We ran HSE06 on the (0001) surface of Pd2Sn4Sb [R-3m] (9.5 Å film) and found that its vacuum work function is 4.14 eV.

When the (100) surface plane of uranium rhodium germanide (URh2Ge2) [P4/nmm, tetragonal] (film 4.1 angstroms in thickness) is calculated with PBEsol (remark: not the ground state), the surface energy is 1.36 J/m².

We ran LDA on AgTeI [C2/m] (remark: doubtful: it includes the strain energy of another functional's geometry) and found that its E_f is -0.22 eV per atom.

We ran HSE06 on CsPSSe2 [Immm] and found that its E_f is -0.69 eV per atom.

We ran TM on Os2O2BrCl3 [C2, monoclinic] (remark: doubtful) and found that its N(E) within ~0.4 eV of EF is 0.258 states/eV per atom.

We ran r2SCAN on silver aluminum indium selenide (AgAl4InSe8) [P-42m, tetragonal] and found that its C33 is 44.49 GPa, its C44 is 17.20 GPa, its enthalpy of mixing ΔH_mix from the P-42m end members AgIn5Se8 and AgAl5Se8 is 1.934 meV/atom, its Poisson's ratio νH in the Hill approximation is 0.294, its longitudinal wave speed cL in a polycrystal is 3.748 km/s and its S-wave velocity of the polycrystalline material is 2.024 km/s.

When the (110) surface plane of gold copper germanide (Au5Cu4Ge) [P4/mmm, tetragonal] (film 8.8 angstroms in thickness) is calculated with PBEsol, the vacuum work function is 5.00 eV.

When a neutral Mn vacancy defect (VMn) (next to 4 As and 4 Mn) in manganese iron arsenide (Mn2FeAs) [F-43m, cubic] (simulation box of 32 atoms) is calculated with PBEsol (remark: doubtful), the N(E) within ~0.4 eV of EF is 0.712 states/eV per atom, the DOS spin polarization near EF is 72.86 %, the total spin magnetic moment of the cell is 23.02 μ_B and the max. atomic spin moment ms is 2.882 μ_B.

When a Zn substitutional on Cu (ZnCu) (site 4 of 4) in Co-Pt-Cu-Al compound Co2PtCu4Al3 [P3m1, trigonal] (site fraction 1/12) is calculated with PBEsol+DMFT, the largest lasting magnetic moment of any d shell in the paramagnetic regime is 0.852 μ_B and the largest equal-time local magnetic moment of any d shell is 1.544 μ_B.

When the (11-20) surface plane of CuZnOS [P3m1, trigonal] (film 5.0 angstroms in thickness) is calculated with r2SCAN (remark: doubtful: it includes the strain energy of another functional's geometry), the surface energy is 0.72 J/m².

When the (100) surface plane of barium yttrium nickel oxide (BaY2NiO5) [Immm, orthorhombic] (film 3.7 angstroms in thickness) is calculated with r2SCAN (remark: not the ground state), the VBM depth below vacuum is 4.02 eV.

When the (11-20) surface plane of cesium rubidium zinc phosphide (CsRbZn2P2) [P-3m1, trigonal] (film 4.1 angstroms in thickness) is calculated with PBEsol, the conduction band minimum below the vacuum level is 1.57 eV.

We ran HISS on the (100) surface plane of yttrium indium sulfide (Y3InS) [Cmcm, orthorhombic] (film 5.8 angstroms in thickness) and found that its vacuum work function is 2.90 eV.

We ran LDA on the (110) surface plane of Y-Sc-Ag compound YScAg4 [P4/mmm, tetragonal] (film 10.1 angstroms in thickness) and found that its vacuum work function is 4.04 eV.

When Ba2Ca2P2O [I4/mmm] is calculated with optB88-vdW, the average volume per atom is 25.8 Å^3/atom.

We ran PBEsol on a vanadium substitutional on Ga (site 2 of 2) in calcium gallium oxide (CaGa4O7) [C2/c, monoclinic] (site fraction 1/8) and found that its theoretical energy of the lowest unoccupied state relative to the highest occupied state is 0.000 eV.